Simulation summary

ordered Hf0.5Zr0.5O2 (I4_1/a), (001) in-plane biaxial strain of +3%; PBEsol; frequency of the lowest Γ-point optical mode (negative values denote imaginary frequencies): -54.73 cm-1; average high-frequency dielectric constant: 5.419; zero-frequency electronic refractive index (directional average): 2.328; birefringence Δn (ne − no): -0.188